DFT results

Task: estimate the r²SCAN result for Hf4SnAsN2 (P-6m2).
Answer: zz component of the N electric-field-gradient tensor in its principal axis system -0.40 ×10²¹ V/m², asymmetry parameter of the electric field gradient at N 0.00, N quadrupolar coupling magnitude 0.198 MHz and highest N NQR frequency 0.149 MHz

Q: What does r2SCAN+U give for BiNiIn2O6 (R3)?
A: The DOS at the Fermi level (SOC included) is 0.16 per eV per atom.